β-Si3N4(0001) with 6.0 NH2 and 6.0 NH per nm², reaction N-H* + Ti(OiPr)4 → N-Ti(OiPr)3* + iPrOH (first ligand exchange), 1.50 nm² cell / ωB97M-V//r²SCAN+rVV10 (remark: r2SCAN+rVV10 missed its lab check on barriers) / activation barrier (from the adsorbed state): 0.86 eV / transition-state energy (relative to the separated reactants): -0.29 eV / reverse barrier (from the adsorbed products): 0.36 eV / overall barrier (largest rise from any state to a later one, desorption included): 1.10 eV